First-principles data

| compound | theory | shortest distance to an Cu atom at the most stable adsorption site [Å] | z_ad − z_top(clean) at the lowest-energy site [Å] | net Bader charge at the lowest-energy adsorption site [e] | unsigned Hirshfeld spin moment of the adatom in its ground-state adsorption site [Bohr magnetons] | energy of the hcp hollow relative to the fcc hollow [eV] |
|---|---|---|---|---|---|---|
| one Mo adatom on strained Cu(111) (ε_xx = ε_yy = +1.5%) | r2SCAN+rVV10 | 2.58 | 2.07 | 0.39 | 4.27 | 0.013 |